First-principles data

monoclinic HfO$_2$($\bar{1}$11) hydroxylated to 2.3 OH/nm² at terminal sites and 2.3 OH/nm² at bridging sites, reaction RuCp2 → Ru(C5H5)* + C5H5* (RuCp2 = bis(cyclopentadienyl)ruthenium), 1.31 nm² supercell | rev-vdW-DF2//r2SCAN+rVV10 (remark: not checked against measurements) | E(adsorbed products) − E(separated reactants), with the surface annealed: 1.03 eV
bare Ru(0001) surface, reaction CoCp2 → Co(C5H5)* + C5H5* (CoCp2 = bis(cyclopentadienyl)cobalt) at a full inhibitor layer of bis(dimethylamino)dimethylsilane (bound by SiMe2(NMe2)2 → SiC6H17N2* + ½ H2; 1.9 per nm²), 1.57 nm² supercell | optB88-vdW//r2SCAN+rVV10 (remark: not checked against measurements; the inhibitors move aside, over an unknown barrier) | energy of the adsorbed products relative to the separated reactants: 0.33 eV
bare Cu(111) surface, reaction RuO4 → RuO3* + O* at a full inhibitor layer of 1-octanethiol (bound by OctSH → C8H17S* + ½ H2; 6.1 per nm²), less one molecule per cell,, 1.48 nm² supercell | r2SCAN+rVV10 (remark: not checked against measurements) | energy of the adsorbed products relative to the separated reactants: -2.62 eV
non-crystalline SiO$_2$ with 4.1 surface OH groups per square nanometer, reaction O-[C3H9Si]* + Mo(MeCp)(CO)2(NO) → O-Mo(CO)2(NO)* + [C3H9Si]MeCp (Mo(MeCp)(CO)2(NO) = dicarbonyl(methylcyclopentadienyl)(nitrosyl)molybdenum) at a full inhibitor layer of (dimethylamino)trimethylsilane (bound by SiMe3(NMe2) + H* → SiC3H9* + C2H7N; 2.8 per nm²), less one molecule per cell,, 1.45 nm² supercell | ωB97M-V//r2SCAN+rVV10 (remark: not checked against measurements; one patch of a glass that a learned potential made; the slab has a lower form) | energy of the adsorbed products relative to the separated reactants: 2.34 eV | net reaction energy with reactants and products at infinite separation: 2.75 eV
amorphous MoO3 with 4.1 OH per nm² (a model of molybdenum's native oxide), reaction O-H* + Ru(EtCp)2 → O-Ru(EtCp)* + EtCpH (Ru(EtCp)2 = bis(ethylcyclopentadienyl)ruthenium) at a full inhibitor layer of pyridine (bound by pyridine → C5H4N* + H*; 2.0 per nm²), less one molecule per cell,, 1.46 nm² cell | r2SCAN+rVV10 (remark: not checked against measurements; a structure isn't fully relaxed; one patch of a glass that a learned potential made) | energy of the adsorbed products relative to the separated reactants: -0.09 eV
bare (100) face of TiN, reaction [C5H7O2]* + Ru(cymene)(chd) → [C5H7O2]Ru(cymene)* + chd (Ru(cymene)(chd) = (1,3-cyclohexadiene)(p-cymene)ruthenium) at a full inhibitor layer of acetylacetone (enol) (bound by Hacac → C5H7O2* + ½ H2; 3.4 per nm²), less one molecule per cell,, 1.78 nm² supercell | r2SCAN+rVV10 (remark: not checked against measurements; a spectator ligand has slipped on or left its metal) | net reaction energy with reactants and products at infinite separation: 2.37 eV
non-crystalline Al$_2$O$_3$ with 7.2 surface OH groups per square nanometer, reaction acetone → acetone* (bound by its C and its O, with one of the surface's OH pulled off it and onto the C in the product's settled form), 1.11 nm² supercell | r2SCAN+rVV10 (remark: not checked against measurements; one patch of a glass that a learned potential made; the slab has a lower form) | E(adsorbed products) − E(separated reactants), with the surface annealed: -0.86 eV